Calculated properties

According to DFT (PBEsol), Sc2C in No. 164 (-2.25% biaxial strain parallel to (0001)) has a density of electronic states g(E) within roughly 0.2 eV on either side of the Fermi level of 0.828 states/eV per atom, a mean magnitude of the group velocity on the Fermi surface of 2.213 10⁵ m/s, an E(ε) − E(0) of 15.06 meV per atom and an average in-plane stress (tensile positive) of -6.084 GPa.